First-principles data

Hf2TiS3Se3 in P3m1, +1.2% biaxial strain in the (0001) plane / PBE+D3(BJ) / volume: 22.1 Å³ per atom